We ran HSE06 on the La_Zr-F_O associate in m-zirconia (in its lowest form at each charge) (remark: not checked against measurements) and found that its lowest principal elastic dipole moment at charge 0 (positive sign: defect expands the lattice) is 14.9 eV, its P2 (q = 0), elastic dipole tensor eigenvalue with P1 ≤ P2 ≤ P3 (positive for expansion) is 20.0 eV and its largest principal value of the elastic dipole tensor in charge state 0 (positive for lattice expansion) is 22.3 eV.
When the La_Al-Ge_Al associate in corundum (alumina) (in its lowest form at each charge) is calculated with DD-r²SCAN (remark: the supercell may bias an open shell's anisotropy; not checked against measurements), the minimum eigenvalue of the elastic dipole tensor P(q = +2), electron chemical potential at the VBM (positive for a defect that expands the host) is 30.3 eV, the intermediate principal value of the elastic dipole tensor (positive = expansive) for charge state +2, Fermi level at the VBM is 35.3 eV and the highest elastic dipole principal value for the defect with charge +2, Fermi level at the top of the valence band (expansion positive) is 39.1 eV.
When the v_F-v_F associate in calcium fluoride (CaF2) in Fm-3m (in its lowest form at each charge) is calculated with HSE06 (remark: a doubtful electronic state; not checked against measurements), the lowest principal elastic dipole moment at charge 0 (positive sign: defect expands the lattice) is 0.0 eV, the P2 (q = 0), elastic dipole tensor eigenvalue with P1 ≤ P2 ≤ P3 (positive for expansion) is 1.5 eV and the largest principal value of the elastic dipole tensor in charge state 0 (positive for lattice expansion) is 2.7 eV.
We ran DD-r²SCAN on the Si_Hf-Al_Zr associate in HZO (HfZrO4) in Pc (an ordered alloy, in its lowest form at each charge) (remark: not checked against measurements) and found that its minimum eigenvalue of the elastic dipole tensor P(q = -1), electron chemical potential at the VBM (positive for a defect that expands the host) is -21.4 eV, its intermediate principal value of the elastic dipole tensor (positive = expansive) for charge state -1, Fermi level at the VBM is -7.0 eV and its highest elastic dipole principal value for the defect with charge -1, Fermi level at the top of the valence band (expansion positive) is 0.0 eV.
When the Zr_Al-Ca_Al associate in wurtzite aluminum nitride (in its lowest form at each charge) is calculated with HSE06 (remark: not checked against measurements), the lowest principal elastic dipole moment at charge 0 (positive sign: defect expands the lattice) is 19.7 eV, the P2 (q = 0), elastic dipole tensor eigenvalue with P1 ≤ P2 ≤ P3 (positive for expansion) is 31.3 eV and the largest principal value of the elastic dipole tensor in charge state 0 (positive for lattice expansion) is 31.4 eV.
When the Cu_i-Zr_Si associate in alpha-quartz silica in P3221 (in its lowest form at each charge) is calculated with DD-r²SCAN (remark: the supercell may bias an open shell's anisotropy; not checked against measurements), the minimum eigenvalue of the elastic dipole tensor P(q = +2), electron chemical potential at the VBM (positive for a defect that expands the host) is -6.3 eV, the intermediate principal value of the elastic dipole tensor (positive = expansive) for charge state +2, Fermi level at the VBM is 1.9 eV and the highest elastic dipole principal value for the defect with charge +2, Fermi level at the top of the valence band (expansion positive) is 13.6 eV.
We ran r2SCAN on the Li_Be-F_O associate in wurtzite beryllium oxide (in its lowest form at each charge) (remark: the pair may not be bound; not checked against measurements) and found that its minimum eigenvalue of the elastic dipole tensor P(q = -2), electron chemical potential at the VBM (positive for a defect that expands the host) is 14.3 eV, its intermediate principal value of the elastic dipole tensor (positive = expansive) for charge state -2, Fermi level at the VBM is 18.5 eV and its highest elastic dipole principal value for the defect with charge -2, Fermi level at the top of the valence band (expansion positive) is 29.1 eV.
We ran HSE06 on the Mg_Ga-Ca_Ga associate in beta-gallium oxide (in its lowest form at each charge) (remark: the pair may not be bound; the supercell may bias an open shell's anisotropy; not checked against measurements) and found that its minimum eigenvalue of the elastic dipole tensor P(q = -1), electron chemical potential at the VBM (positive for a defect that expands the host) is 16.9 eV, its intermediate principal value of the elastic dipole tensor (positive = expansive) for charge state -1, Fermi level at the VBM is 18.5 eV and its highest elastic dipole principal value for the defect with charge -1, Fermi level at the top of the valence band (expansion positive) is 22.6 eV.